B2H6 adsorbed on bare Ti(0001) (coverage 0.84 per nm², reacted: split into BH2 (on Ti), BH3 (on Ti) and H (on Ti), 3 B-H bonds opened) was studied in r2SCAN+rVV10 (remark: the slab's magnetism is unchecked; the slab's magnetism is probably much exaggerated), where its length of the shortest adsorbate-to-surface B-Ti bond equals 2.21 Å and its length of the shortest adsorbate-to-surface H-Ti bond equals 1.90 Å.